Simulation summary

Within r2SCAN, Pb₃C₂Ge in I4̄m2 is found to have a formation energy of 0.71 eV per atom.
BiSbTe in P3m1 (+4.5% uniaxial strain along [1-100]) was studied in PBEsol, where its mean transverse strain equals -1.659 %.
NbTi₂O₆ in C222 was studied in MACE-MPA-0 (machine-learned potential), where its formation energy equals -2.95 eV per atom.
Within mBJ, Be₃ZnS₂Se₂ in P3m1 is found to have a hole mass (harmonic mean over directions) of 0.619 m_e.
In₂GaAlO₆ in R3 was studied in PBEsol (remark: doubtful), where its hole mass (harmonic mean over directions) equals 1.862 m_e.
ordered Sn₀.₂₅Si₀.₂₅Ge₀.₅ in P4̄m2 was studied in LDA (remark: doubtful: the gap is so narrow that the bands may be crossed or inverted), where its theoretical smallest direct gap equals 0.057 eV.
Within LDA, ordered In₀.₅Ga₀.₅Sb in P3m1 is found to have a lowest optical phonon at the zone centre (negative if imaginary) of 31.73 cm⁻¹.
In₃Au₅S₄ in C2/m was studied in MACE-MPA-0 (machine-learned potential) (remark: doubtful: it relaxed to a cell whose proportions differ from the given one's by over 8%), where its bulk modulus equals 27 GPa.